With PET-MAD, by classical dynamics, we obtain for triclinic CsLiHg2Br6 in P1, triclinic (element: Li, temperature: 400, vacancies: 2) (remark: an upper limit) a log10 of the Li tracer diffusion coefficient (or its upper bound) at 400 K with 2% Li vacancies, from MD with a universal interatomic potential of -7.65 cm²/s and a log σ_ion (or upper bound) for Li from uMLIP MD at T = 400 K and 2% Li-site vacancy concentration of -3.55 S/cm.